{"compound": "Rh2Sb", "space_group": "Pnma", "system": "(100) surface, d_slab = 5.7 Å", "method": "rev-vdW-DF2", "density of states within about 0.4 eV of the Fermi level [states/eV per atom]": 1.010}